Calculations on CCC* + C* formation from the star isomer of C4* on the (10-15) surface of ruthenium (star-C4: three bare carbon atoms around a fourth) with harmonic transition-state theory on RPBE//rev-vdW-DF2 yield a log10(kf/s⁻¹) at 200 °C of 8.9, a log10(kf/s⁻¹) at 300 °C of 9.7, a log10(kf/s⁻¹) at 400 °C of 10.2 and a log10 kb (s⁻¹ per site, unit coverages) at 300 °C of -0.9. With harmonic transition-state theory on rev-vdW-DF2, we obtain for CH3CH2CH3* → CH3CH2CH2* + H* on Mo(111) (remark: this method missed its lab check on barriers) a log10(kf/s⁻¹) at 200 °C of 7.9, a log10(kf/s⁻¹) at 300 °C of 8.7, a log10(kf/s⁻¹) at 400 °C of 9.2, a log10 kb (s⁻¹ per site, unit coverages) at 300 °C of 4.9 and a log10 of the probability of reaction per surface impingement from the gas at 300 °C of -3.4.